Calculated properties

## tetragonal ZnPd5Nb (space group P4/mmm), neutral Zn monovacancy (V_Zn), supercell size: 28 atoms
r2SCAN results
mean outward displacement of first-shell atoms from the defect site: -0.053 Å
largest atomic shift in the host crystal: 0.053 Å

## tetragonal Al4Mo11Nb (space group I-42m), neutral Nb-on-Al antisite (Nb_Al), supercell size: 32 atoms
r2SCAN results
mean outward displacement of first-shell atoms from the defect site: 0.029 Å
largest atomic shift in the host crystal: 0.039 Å

## trigonal VNb3TaN5 (space group P3m1), neutral Nb monovacancy (v_Nb) (site 1 of 3), supercell size: 40 atoms
r2SCAN results
mean outward displacement of first-shell atoms from the defect site: 0.069 Å
largest atomic shift in the host crystal: 0.157 Å

## Ni8In2Bi (space group P4/mmm), neutral In vacancy, 44-atom cell
r2SCAN results
mean outward displacement of first-shell atoms from the defect site: -0.144 Å
largest atomic shift in the host crystal: 0.207 Å

## monoclinic Ge7S2Se2Te3 (space group Cm), neutral Ge-on-Te antisite (Ge_Te) (site 2 of 3), supercell size: 56 atoms
PBEsol results
mean outward displacement of first-shell atoms from the defect site: -0.247 Å
largest atomic shift in the host crystal: 0.326 Å

## Ac2PH2Br (space group P-3m1), neutral P vacancy, 24-atom cell
r2SCAN results
mean outward displacement of first-shell atoms from the defect site: -0.025 Å
largest atomic shift in the host crystal: 0.089 Å

## trigonal V6Ge2P (space group P31m), neutral vanadium-on-Ge antisite, supercell size: 27 atoms
r2SCAN results
mean outward displacement of first-shell atoms from the defect site: 0.012 Å
largest atomic shift in the host crystal: 0.200 Å

## orthorhombic SnInNi2 (space group Pmm2), neutral Sn monovacancy (V_Sn) (site 1 of 3), supercell size: 24 atoms
r2SCAN results
mean outward displacement of first-shell atoms from the defect site: 0.044 Å
largest atomic shift in the host crystal: 0.061 Å